Computed values

Task: estimate the HSE06 result for Zn3As2Se6 in I-43m.
Answer: calculated direct band gap 2.82 eV and calculated Eg^SOC 2.64 eV

Task: estimate the r2SCAN result for SrPb2NdGaTi3O12 in P1 (remark: 4f levels left out).
Answer: calculated energy band gap 2.47 eV

Task: estimate the HSE06 result for CaLa2SiO6 in Cmc21.
Answer: average volume per atom 15.2 Å³ per atom

Q: What does an optimally tuned hybrid (PBE-based, with a spin-orbit correction) give for CsAlTe2 in C2/c?
A: The calculated smallest vertical gap minus fundamental gap at the optimally tuned hybrid level is 0.00 eV.